Simulation summary

When a wurtzite silicon carbide(10-10) slab (10.7 Å film with H-terminated surfaces) is calculated with HSE06@PBE, the valence band maximum below the vacuum level is 5.53 eV.
When BiTeCl (P63mc) is calculated with r2SCAN+D3(BJ), the reciprocal of the direction-averaged inverse hole effective mass is 0.736 m_e.
When a trirutile lithium hexafluorotitanate(001) slab (thickness t = 18.1 Å) is calculated with r2SCAN+D3(BJ)-ATM, the CBM depth below vacuum is 3.66 eV.
We ran HSE06@PBE on a sheet of MgZnCl4 (C2/m) (2 layers) and found that its calculated energy band gap is 5.97 eV.
We ran r²SCAN on a C1 Mo1 W1(010) slab (Pna2_1) (thickness t = 9.1 Å) and found that its vacuum work function is 4.27 eV.
We ran LDA on cesium hexafluoroplatinate(IV) (Fm-3m) and found that its average volume per atom is 18.0 Å3/atom.
When GeSe (Pnma) is measured, the formation enthalpy is -50.3 kJ/mol (298.15 K). When rhombohedral GeSe (R3m) is calculated with rSCAN (remark: doubtful: it includes the strain energy of another functional's geometry), the formation energy is -0.17 eV per atom.
We ran r²SCAN on Mg3ZnTe4 (Cmmm) and found that its average volume per atom is 26.0 Å3/atom.